Calculated properties

[harmonic transition-state theory on rev-vdW-DF2] C2* → 2 C* on the Ru(0001) surface (remark: this method missed its lab check on barriers): log10(kf/s⁻¹) at 200 °C = 1.1, log10(kf/s⁻¹) at 300 °C = 3.2, log10(kf/s⁻¹) at 400 °C = 4.6, log10 of the backward rate constant in site⁻¹ s⁻¹ at 300 °C and unit coverages = -3.2
[harmonic transition-state theory on optB88-vdW//rev-vdW-DF2] Si–I bond scission in adsorbed SiI on Mo(110) with a Si precoverage of 16.9 × 10^14 cm⁻², 1.12 nm² cell (remark: the same calculation in rev-vdW-DF2 missed its lab check on clean surfaces' barriers; the surface itself rearranges; the barrier may be too high, as the path starts above the reactants' lowest state; the saddle has no imaginary mode on a rigid slab): log10(kf/s⁻¹) at 200 °C = 8.2, log10(kf/s⁻¹) at 300 °C = 9.1, log10(kf/s⁻¹) at 400 °C = 9.7